Simulation summary

| formula | system | method | result |
|---|---|---|---|
| the gas-phase abstraction Rh(acac)3 + CH3 → Rh(CH3C(O)CHC(CH2)O)(acac)2 + CH4 | acac: acetylacetonate | ωB97X-D3(BJ) | Hirshfeld charge of Rh in the first product 0.56 e; distance between the newly bonded C and H atoms in the second product 1.10 Å; Mayer's bond order for the new carbon-hydrogen bond in the second-listed product 1.00; Hirshfeld charge on C in the second product -0.17 e |
| gas-phase abstraction Rh(EtCp)(CO)2 + F → Rh(cyclo[C(CH2CH2)CHCHCHCH])(CO)2 + HF | - | ωB97X-D3(BJ) | Hirshfeld charge of Rh in the first product 0.21 e; distance between the newly bonded F and H atoms in the second product 0.93 Å; Mayer's bond order for the new fluorine-hydrogen bond in the second-listed product 0.97; Hirshfeld charge on F in the second product -0.22 e |